DFT results

1. Na3InBr6 in No. 163: r2SCAN+rVV10 convex hull distance ΔE_hull 11 meV atom⁻¹, cohesive energy E_c 2.97 eV per atom, mass per unit volume 3.75 g/cc
2. C8H18BrNO2SZn in P-1: r2SCAN+rVV10 hole band mass in a direction inclined at 19° to [100] 6.0 m₀, hole eff. mass (14° from [110]) 10 m₀, m_h* (11° from c*) 47 m₀
3. CoPdF6 in No. 148: r2SCAN+U mean Bader effective charge Q_B of Co 1.67 e, mean Bader effective charge Q_B of Pd 1.89 e, mean Bader effective charge Q_B of F -0.59 e
4. GdTa7O19 in P-6c2: r²SCAN V_zz(Gd) 0.70 ×10²¹ V/m², electric field gradient asymmetry η at the gadolinium nucleus 0.00, modulus of the gadolinium nuclear quadrupole coupling e²Qq/h 21.5 MHz, position of the highest-frequency peak in the gadolinium NQR spectrum 10.7 MHz
5. Y2RhCuAl4 in No. 38: r²SCAN calculated E_gap 0.0 eV
6. Li3BiMg2O6 in C2/m: r²SCAN mean Bader effective charge Q_B of Li 0.91 e, mean Bader effective charge Q_B of Bi 2.52 e, mean Bader effective charge Q_B of Mg 1.74 e, mean Bader effective charge Q_B of O -1.46 e
7. Hf2Pd2Zn3 in No. 12: r²SCAN elastic tensor component C44 79.1 GPa, elastic tensor component C55 60.4 GPa, elastic tensor component C66 51.3 GPa, elastic tensor component C15 -8.6 GPa, elastic tensor component C25 2.0 GPa, elastic tensor component C35 16.1 GPa
8. Sc4ZrPd in No. 123: r²SCAN volume per atom 22 Å³/atom
9. Na2MgHf2Te6 in No. 12: r2SCAN+rVV10 closest Hf–Te contact distance 2.89 Å, closest Mg–Te contact distance 2.96 Å, closest Na–Te contact distance 3.15 Å
10. RbMg4Bi2As in No. 123: r2SCAN shifted to the HSE06 gap + SOC zero-frequency electronic refractive index 3.10, electronic contribution to the dielectric constant 9.60, optical constant n at 589 nm 3.56, optical birefringence (λ → ∞) 0.117, birefringence value (Δn) at λ = 589 nm 0.025, photon energy hν at the 1 per micron onset of direct absorption 0.87 eV
11. C10H8N2O2 in Pc: r2SCAN+rVV10 number of 2p electrons per nitrogen atom in filled states 3.4, N 2p-band center vs. VBM (occupied states) -5.01 eV
12. Bi2InNbO7 in Imma: r²SCAN electron density-of-states effective mass 0.63 m₀, N_C (300 K) 1.3e+19 per cm³, energy separation between the two lowest conduction bands 0.25 eV, effective hole mass 2.8 m₀, density-of-states mass m_d* for holes 3.8 m₀, N_V (300 K) 1.8e+20 per cm³
13. UO(AsO4) in C2/c: r2SCAN+U average electron effective mass 3.30 m₀
14. CsTlMnBr4 in No. 11: r2SCAN+U+rVV10 V_zz(Cs) 3.19 ×10²¹ V/m², electric field gradient asymmetry η at the cesium nucleus 0.80, modulus of the cesium nuclear quadrupole coupling e²Qq/h 0.265 MHz, position of the highest-frequency peak in the cesium NQR spectrum 0.053 MHz, V_zz(Tl) 7.36 ×10²¹ V/m², electric field gradient asymmetry η at the thallium nucleus 0.59
15. YNi2Al2 in P4/nmm: r²SCAN energy width ΔE of the hyperbolic window 0.00 eV, average interband contribution to Im(ε) in the 800–2500 nm range 30
16. Rb2BiAuCl6 in No. 1: r2SCAN+rVV10 enthalpy of formation -1.5 eV per atom